Simulation summary

Al2Zr2Se3S3 (space group No. 6) by DFT-r2SCAN => electronic DOS in a window of about ±0.2 eV centered on the Fermi energy 0.370 states/eV per atom, G_VRH 35.95 GPa, VRH Young's modulus 86.14 GPa, isotropic Poisson ratio (VRH) 0.198, polycrystalline P-wave velocity 4.640 km/s, isotropic aggregate VS 2.847 km/s